First-principles data

When ScAlN2(100) [wurtzite (11-20)] covered by SnO2(101), fit 3 is calculated with r2SCAN+rVV10, the work of separation is 3.22 J/m2, the minimum atom–atom distance between film and substrate is 1.78 Å and the interface dipole potential step ΔV is 0.922 eV.
We ran r2SCAN+rVV10 with HSE06 band edges on the SrMg(110)/Cu2GeS3(010) interface (remark: this method failed a lab check: a barrier's change between two metals on one substrate) and found that its n-type barrier height is 0.0410 eV and its p-type barrier height is 1.19 eV.